DFT results

According to DFT (r2SCAN), amorphous Sn78In22 oxide (remark: a learned potential made the glass) has a static dielectric constant of 15.167.

At the r²SCAN+rVV10 level, a-Ge34Sb34Te32 (at.%) (remark: a learned potential made the glass) shows a density of 5.769 g/cm³, a Young's modulus of 33.943 GPa, a mean coordination of 3.120, a mean bond length of 2.732 Å and a formation energy of 0.092 eV/atom.

According to r²SCAN with HSE06's shift, amorphous Al61Li20Sr19 oxide (remark: a learned potential made the glass) has a theoretical Tauc gap of 5.342 eV and a refractive index at 633 nm of 1.662.

At the DFT (r2SCAN) level, Co77B23 metallic glass (at.%) (remark: a learned potential made the glass; this method failed its lab check) shows a vibrational thermal conductivity at 300 K of 0.97 W/(m K).